Computed values

Compound & Symmetry & Case & Functional & Electron band mass [m₀] \\
\hline
Zn$_{4}$SSe$_{2}$Te & Amm2 & - & revPBE+D3(BJ) & 0.13 \\
BaFCl & P4/nmm & (001) plane strained biaxially by +1.5% & PBEsol & 0.55 \\
In$_{2}$AlN$_{3}$ & P$\bar{3}$m1 & at p = 8 GPa & LDA & 0.28 \\
ScInN$_{2}$ & R$\bar{3}$m & - & r²SCAN+rVV10 & 0.72 \\
Li$_{8}$PtO$_{6}$ & R$\bar{3}$ & at p = 2.5 GPa & r2SCAN & 3.11 \\
Ge$_{4}$SSe$_{3}$ & Pm & +1% [001] uniaxial strain & rev-vdW-DF2 & 0.24 \\
Cd$_{3}$In$_{2}$SnO$_{8}$ & Cm & - & mBJ & 0.29 \\
Li$_{2}$NbBiO$_{6}$ & R3 & - & PBE & 0.63 \\